DFT results

| Compound | System | Theory | Remark | Fermi level above the 4H-SiC VBM at which charge states 0 and -1 have equal formation energy [eV] | Fermi level above the 4H-SiC VBM at which charge states 0 and -2 have equal formation energy [eV] | Fermi level above the 4H-SiC VBM at which charge states -1 and -2 have equal formation energy [eV] |
|---|---|---|---|---|---|---|
| C_i near SiO2 on polar-face 4H-SiC (model 3) | 0.6 Å into amorphous SiO2 from interface 2, C face (000-1) of 4H-SiC against SiO2, bonded to 1 C + 1 O at charge +2 and to 1 C + 1 H + 1 O + 1 Si at charge -2 | r²SCAN | one site in one model; one charge is only metastable; includes a wider rearrangement of the stack; the defect moves or rebonds away from this site; the same calculation in HSE06 missed its lab check | 2.89 | 2.81 | 2.73 |